{"formula": "InB5P6", "sg": "Amm2, no. 38", "xc": "optB88-vdW", "remark": "doubtful: it includes the strain energy of another functional's geometry", "formation energy [eV atom⁻¹]": 0.23}
{"formula": "CoPtNi2", "sg": "P2/m", "xc": "GGA-PBE", "formation energy [eV atom⁻¹]": -0.03}